First-principles data

## Ge3 Pr1 Rh1 [#107]
DFT (r2SCAN) results
DOS at the Fermi level: 0.29 per eV per atom

## As5 S1 Sc6 [#12]
DFT (r2SCAN) results
DOS at the Fermi level: 0.18 per eV per atom

## Ta5 Zn1 [#123]
DFT (r2SCAN) results
DOS at the Fermi level: 0.88 per eV per atom

## Rh4 Y5 Zn1 [#123]
DFT (r2SCAN) results
DOS at the Fermi level: 0.46 per eV per atom

## Co1 Mg13 [#12]
DFT (r2SCAN) results
DOS at the Fermi level: 0.36 per eV per atom

## N1 V3 Zn2 [#213]
DFT (r2SCAN) results
DOS at the Fermi level: 0.27 per eV per atom

## Au4 Ga2 Zn1 [#166]
DFT (r2SCAN) results
DOS at the Fermi level: 0.26 per eV per atom

## Zr3NiIr2ZnGa2 [Amm2]
DFT (r2SCAN) results
DOS at the Fermi level: 0.53 per eV per atom

## Fe2Pd4Pt [Immm]
DFT (r2SCAN) results
DOS at the Fermi level: 0.63 per eV per atom

## In7 Pt2 Sr1 [#139]
DFT (r2SCAN) results
DOS at the Fermi level: 0.48 per eV per atom

## Ca1 In5 Pd1 Pt1 [#44]
DFT (r2SCAN) results
DOS at the Fermi level: 0.30 per eV per atom

## Al1 Sb1 Ti1 [#139]
DFT (r2SCAN) results
DOS at the Fermi level: 0.33 per eV per atom

## Al1 Mg1 Sc3 [#63]
DFT (r2SCAN) results
DOS at the Fermi level: 0.68 per eV per atom

## In12 La4 Mg1 [#229]
DFT (r2SCAN) results
DOS at the Fermi level: 0.62 per eV per atom

## Ag1 Ba1 Ga2 Sn1 [#44]
DFT (r2SCAN) results
DOS at the Fermi level: 0.39 per eV per atom

## La2RuSi3 [Fmmm]
DFT (r2SCAN) results
DOS at the Fermi level: 0.71 per eV per atom

## Ca2 Cu4 Ge1 P3 [#115]
DFT (r2SCAN) results
DOS at the Fermi level: 0.31 per eV per atom

## Bi1 Cu1 Mg14 [#187]
DFT (r2SCAN) results
DOS at the Fermi level: 0.39 per eV per atom

## Cr1 Mn4 Te8 [#12]
r2SCAN+rVV10 results
DOS at the Fermi level: 0.34 per eV per atom

## Ba1 Cu2 La1 O5 [#123]
DFT (r2SCAN) results
DOS at the Fermi level: 0.065 per eV per atom

## In3 Ir1 Pd2 [#65]
DFT (r2SCAN) results
DOS at the Fermi level: 0.44 per eV per atom

## In1 Ni2 Sc4 Si4 [#12]
DFT (r2SCAN) results
DOS at the Fermi level: 0.31 per eV per atom

## Sb2 Sc3 Se1 [#71]
DFT (r2SCAN) results
DOS at the Fermi level: 0.37 per eV per atom

## Nb1 Rh6 Zn5 [#65]
DFT (r2SCAN) results
DOS at the Fermi level: 0.37 per eV per atom

## Ir2 Si2 Th1 [#129]
DFT (r2SCAN) results
DOS at the Fermi level: 0.53 per eV per atom

## Ge1 Tb1 Ti1 [#129]
DFT (r2SCAN) results
DOS at the Fermi level: 0.38 per eV per atom

## Ag8 Au2 Zn3 [#2]
DFT (r2SCAN) results
DOS at the Fermi level: 0.28 per eV per atom

## Ge3 Pd5 Sr1 [#63]
DFT (r2SCAN) results
DOS at the Fermi level: 0.40 per eV per atom

## Ru1 V8 [#139]
DFT (r2SCAN) results
DOS at the Fermi level: 1.28 per eV per atom

## Ir3 Mg2 V1 [#65]
DFT (r2SCAN) results
DOS at the Fermi level: 0.23 per eV per atom

## Co1 O6 Os1 Yb2 [#2]
r2SCAN+U results
DOS at the Fermi level: 0.96 per eV per atom

## La3 P1 Se2 [#15]
r2SCAN+rVV10 results
DOS at the Fermi level: 0.41 per eV per atom